Computed values

We ran r2SCAN meta-GGA on the oxygen vacancy after addition of 2 F in the near-interface region of Al2O3 (amorphous) on In2O3(001) (bixbyite) (located in bixbyite-type In2O3 at a distance of 4.7 Å from interface 1) (remark: one site in one model; not checked against measurements) and found that its binding energy (positive if bound) relative to 2 separate atoms of interstitial F 7.2 Å into the bixbyite In2O3 (Fermi level at the VBM of bixbyite In2O3) is 1.93 eV, its binding energy (positive if bound) relative to 2 separate atoms of interstitial F 7.2 Å into the bixbyite In2O3 (Fermi level at mid-gap of bixbyite In2O3) is 4.16 eV and its binding energy (positive if bound) relative to 2 separate atoms of interstitial F 7.2 Å into the bixbyite In2O3 (Fermi level at the CBM of bixbyite In2O3) is 4.16 eV.